Calculated properties

Compound & Symmetry & System & Theory & ¹³C Fermi contact term a [MHz] & Anisotropic ¹³C HFC A$_{aniso}$ (A∥ = A$_{iso}$ + 2A_aniso) [MHz] & Spin-up minus spin-down electron count in the atom's Voronoi cell [electrons] & l = 1 component of the spin population in the atom's PAW sphere [electrons] \\
\hline
4H-silicon carbide & P6$_{3}$mc & Ni substitutional on Si (NiSi), 4H polytype, charge 0, spin 1, on the hexagonal site of Si, about Cs symmetry, nucleus: C with 3 Si at 1.87 to 1.91 Å and 1 Ni at 1.95 Å, 1.95 Å from the atom with the most spin, mean of 2 alike & HSE06 & 3.63 & -4.83 & -0.011 & -0.015 \\